Simulation summary

crystal  symmetry  system  method  remark  result  observed
monoclinic Pb5CdTe6  C2/m  -  r2SCAN  -  lattice parameter along the a axis 7.923 Å; b-axis lattice constant 13.70 Å; cell parameter along the c axis 7.946 Å; crystal density 7.833 g/cm3; mean nearest-neighbour (NN) spacing 3.161 Å; Cd–neighbour distance averaged over the 6 closest atoms 3.111 Å  -
hexagonal Cr3Fe3Ir2  P-6m2  -  LDA  -  lattice parameter along the a axis 5.086 Å; cell parameter along the c axis 4.010 Å  -
tetragonal Co2B  I4/mcm  (101)-oriented surface, film thickness 6.4 Å  PBEsol  -  work function Φ 4.82 eV  -
β-Si3N4  P63/m  Ce substituting for Si, 1 in 12  PBE+D3  doubtful: it includes the strain energy of another functional's geometry  ΔE_sub 3.00 eV  -
zinc-blende AlAs  -  (110)-oriented surface, film thickness 4.0 Å  HSE06  -  ionization energy 6.17 eV  AlAs (F-43m): ionisation energy 6 eV
monoclinic WMoTe4  Pm  free-standing 2D crystal, 2 layers thick  LDA  -  work function Φ 4.68 eV  -
orthorhombic MgGeO2  Pnma  (001)-oriented surface, film thickness 15.1 Å  LDA  -  calculated band-gap energy 1.52 eV  -
L10 NiPd  P4/mmm  (110)-oriented surface, film thickness 11.5 Å  PBE  -  work function Φ 4.93 eV  -